First-principles data

## an intermediate of the gas-phase ligand exchange Ir(acac)(cod) + Al(CH3)2Cl → Ir(cod)Cl + Al(acac)(CH3)2, singlet, with both the old and the new bonds; acac: acetylacetonate, cod: 1,5-cyclooctadiene
ωB97X-D3(BJ) results
distance between the Al and O atoms that become bonded in the reaction: 1.81 Å
aluminum-oxygen bond order from Mayer analysis for the bond that the reaction forms: 0.71

## product complex for the gas-phase ligand-exchange reaction Ta(CH₃O)₅ + AlCl₃ → Ta(CH₃O)₄Cl + Al(CH₃O)Cl₂, singlet state
ωB97X-D3(BJ) results
distance between the Al and O atoms that become bonded in the reaction: 1.79 Å
aluminum-oxygen bond order from Mayer analysis for the bond that the reaction forms: 0.75

## the gas-phase protolysis Al(CH3)2Cl + CH3C(O)OH → Al(CH3C(O)O)(CH3)Cl + CH4
ωB97X-D3(BJ) results
distance between the newly bonded Al and O atoms in the first product: 1.90 Å
Mayer bond order between the newly bonded Al and O atoms in the first product: 1.29
Hirshfeld partial charge on the Al atom of the first product: 0.53 e
r_H–C (new bond in product 2): 1.10 Å
Mayer bond order between the newly bonded H and C atoms in the second product: 1.00